Calculated properties

We ran r2SCAN+SOC on PtAu5 (Cmmm, No. 65) ((100) biaxial strain, ε = -3.6%) and found that its average DOS within approximately ±0.2 eV of the Fermi level is 0.267 states/eV per atom, its strain energy per atom is 23.52 meV/atom and its avg. in-plane stress (+ = tension) is -7.129 GPa.